First-principles data

compound & symmetry & system & functional & remark & result \\
\hline
Sn2Si5C(010) surface & Cm, No. 8 & 3.9 Å thick film & HSE06 & doubtful: it includes the strain energy of another functional's geometry & surface energy per unit area 0.89 J/m² \\
Li4Ta7Nb5O32 & P1, No. 1 & - & vdW-DF-cx & doubtful & average electron effective mass 3.48 mₑ \\